MACE-MPA-0 (machine-learned potential) predicts that hexagonal CoTe in P6₃/mmc, No. 194 has a lowest zone-center optical phonon frequency (negative if imaginary) of 68.78 cm⁻¹. r²SCAN gives TiSi2C3 in P63mc a lowest zone-center optical phonon frequency (negative if imaginary) of 58.44 cm⁻¹, an average lattice thermal conductivity at 300 K of 128.4 W m⁻¹ K⁻¹, a lattice thermal conductivity κ_⊥ (normal to c) at 300 K of 164.8 W m⁻¹ K⁻¹, a c-axis κ_lat at 300 K of 55.58 W m⁻¹ K⁻¹ and an average lattice thermal conductivity of the isotopically pure crystal at 300 K of 145.0 W m⁻¹ K⁻¹. r2SCAN+rVV10 predicts that BiBr3 in C2/m has a lowest zone-center optical phonon frequency (negative if imaginary) of 35.58 cm⁻¹. HSE06 predicts that monoclinic V₃Ru₂Ir in C2/m, No. 12 has a lowest zone-center optical phonon frequency (negative if imaginary) of -53.13 cm⁻¹. SG4 gives orthorhombic Li₂SiSe₃ in Imm2, No. 44 a lowest zone-center optical phonon frequency (negative if imaginary) of 41.58 cm⁻¹. Stillinger-Weber (force field) gives rhombohedral Cd₅SeTe₄ in R3m, No. 160 a lowest zone-center optical phonon frequency (negative if imaginary) of 31.02 cm⁻¹. r²SCAN predicts that orthorhombic AlSn₃Cu₂ in Fmm2, No. 42 has a lowest zone-center optical phonon frequency (negative if imaginary) of 68.30 cm⁻¹. HSE06 gives trigonal Mg₂Zn₂SSe₃ in P3m1, No. 156 a lowest zone-center optical phonon frequency (negative if imaginary) of 41.06 cm⁻¹.